Calculated properties

At the DFT-r2SCAN level, tetragonal CsGa4Ge2Pt (P4/mmm) shows a ΔH_f of -0.31 eV atom⁻¹.
At the DFT-r2SCAN level, MgNi18In4SnN6 (C2/m) shows a shear modulus of elasticity of 72 GPa and a Young's modulus E of 192 GPa.
At the r2SCAN+rVV10 level, monoclinic KLi3O10Si4 (C2/m) shows a mean surface energy of the equilibrium morphology of 0.73 J m⁻², an area fraction of the dominant facet family in the Wulff shape of 58 %, a flatness of the minimum-surface-energy crystal shape of 2.91, a Wulff shape elongation of 1.09, an equilibrium crystal shape (ECS) sphericity Ψ of 0.74 and a formation energy ΔE_f for a 5 nm crystallite of -2.746 eV atom⁻¹.
At the DFT-HSE06 level, K4BaTeBr4 (I4/m) shows a magnetic moment per atom of 0.00 μ_B/atom.
At the DFT-r2SCAN level, LaPrSn6 (Amm2) (remark: 4f moments left out) shows a magnetic moment per atom of 0.00 μ_B/atom.
According to r2SCAN+rVV10, CaTiTeO6 (P312) has a ρ of 4.54 g/cm^3, an energy relative to the most stable decomposition products of -26 meV atom⁻¹ and an atomization energy per atom of 5.47 eV atom⁻¹.
At the DFT-HSE06 level, triclinic MoNNb3O27Y12 (P1) shows a theoretical E_g of 2.19 eV.
At the r2SCAN+rVV10 level, tetragonal As4B2BeSi (I-4) shows a magnetic moment per atom of 0.00 μ_B/atom.
At the r2SCAN (on a learned potential's structures, which DFT didn't relax again where its forces were small, with any size correction from that potential's own relaxations) level, calcium ferrite-type CaAl2O4 (Pnma) (ion: O, by: vacancy, directions: 3) shows a 3D percolation barrier for vacancy-mediated O migration of 1.43 eV.
According to RPBE, the (001) surface plane of triclinic IrMo2Nb3Te8 (P1) (remark: relaxed again to a volume 8% larger than its try's) has a hydrogen adsorption energy calculated with the RPBE functional of -0.17 eV, a sulfur adsorption energy calculated with the RPBE functional of -0.15 eV and a RPBE adsorption energy of H relative to that of S of -0.02 eV.
According to DFT-r2SCAN, TlAgMgCdSe4 (P2221) has a bulk modulus B_0 of 48 GPa.
According to DFT-r2SCAN, cubic AcHf2O12Ra3Zr2 (Pn-3m) has an average volume per atom of 15.0 A^3/atom.
According to DFT-r2SCAN, the (100) surface plane of tetragonal Al2LiTa (P4/mmm) has an E_surf of 1.68 J m⁻².
At the DFT-HSE06 level, orthorhombic FeN2Si (Pna21) shows a theoretical E_g of 3.44 eV.
According to DFT-r2SCAN, monoclinic As10Fe17MoNi (P2) (remark: the magnetic order is undecided) has a largest atom-resolved magnetic moment of 2.95 Bohr magnetons, a μ_0M of 1.33 T, an abs((N_↑ − N_↓)/(N_↑ + N_↓)) at E_F of 24 % and a ferromagnetic stabilization energy relative to the lowest competing magnetic order of 0.0 meV per magnetic atom.
According to DFT-HSE06, AgBeGaTe3 (Cm) has a theoretical E_g of 0.76 eV.
According to r2SCAN+rVV10, tetragonal LiMgS4TlZn (I-4) has a ρ of 4.05 g/cm^3, an energy relative to the most stable decomposition products of 21 meV atom⁻¹ and an atomization energy per atom of 3.50 eV atom⁻¹.
According to vdW-DF3-opt2, rhombohedral Bi2Se3 has a magnetic moment per atom of 0.00 μ_B/atom.
At the DFT-r2SCAN level, monoclinic Ta8Zn3 (C2/m) shows a ρ of 14.52 g/cm^3, an energy relative to the most stable decomposition products of 101 meV atom⁻¹, an atomization energy per atom of 6.17 eV atom⁻¹ and a total DOS at the Fermi energy of 1.03 per eV per atom.
At the r2SCAN+D4 level, monoclinic O23Se3U3V2 (C2) shows a ΔH_f of -2.07 eV atom⁻¹.
At the DFT-PBEsol level, cubic MgSeO3·3H2O (P213) shows an average volume per atom of 9.9 A^3/atom.
According to optB88-vdW, Ta4S (P4/nmm) has an interlayer sliding barrier of 12.02 meV/Å^2 and a sliding energy barrier (higher value if there are two interlayer gaps) of 12.02 meV/Å^2.
According to DFT-HSE06, orthorhombic As2CdIn2MgTe2 (Pmn21) has a theoretical minimum direct band gap of 1.04 eV and a theoretical E_g (with SOC) of 0.89 eV.
At the DFT-r2SCAN level, hexagonal B2O3 (P-6) (without spin polarization) shows a ΔH_f of -2.50 eV atom⁻¹. In the lab, B2O3 (α, hexagonal, P3121) shows a formation enthalpy of -302 kcal/mol (298 K).
According to DFT-HSE06, orthorhombic GdS6ScSrZr (Pmc21) has a theoretical E_g of 1.02 eV.
At the G0W0 from r2SCAN level, rhombohedral Ba2FN (R-3m) shows a theoretical fundamental band gap from G₀W₀ of 2.09 eV.
At the r2SCAN+rVV10 level, a neutral Ge vacancy in Be2SnGe2As2Te (P-4m2) (Ge-rich) shows an energy of formation of 0.37 eV.
According to RPBE, the (001) surface plane of triclinic Bi11CoEr10Ni7Zr (P1) has a carbon adsorption energy calculated with the RPBE functional of 3.60 eV.
According to r2SCAN+rVV10, half-Heusler RuSbTa has a magnetic moment per atom of 0.00 μ_B/atom.
At the DFT-r2SCAN level, triclinic Ga6InO28Si8Tc (P1) (remark: the magnetic order is undecided) shows a largest atom-resolved magnetic moment of 1.21 Bohr magnetons, a μ_0M of 0.05 T and a ferromagnetic stabilization energy relative to the lowest competing magnetic order of -0.4 meV per magnetic atom.
According to DFT-HSE06, rhombohedral AgO2Tl (R-3m) has a theoretical minimum direct band gap of 0.74 eV and a theoretical E_g (with SOC) of 0.26 eV.
At the DFT-r2SCAN level, OsC3O3F2 (P31) shows a ρ of 2.87 g/cm^3 and an atomization energy per atom of 5.80 eV atom⁻¹.